First-principles data

- added Mo atom in a-Y2Si2O7, charge 0, mean over cells' lowest sites: r²SCAN (remark: this method missed its lab check; a learned potential made the glass) distance between Mo and the closest atom 1.98 angstrom